DFT results

Formula; Space group; System; Theory; Distance from the Bi atom to its nearest neighbour, O (charge -3) [Å]; Displacement of the Bi atom from the lattice site (charge -3) [Å]
tungsten trioxide (WO₃); No. 14; Bi_W; DD-RSH-CAM; 2.13; 0.11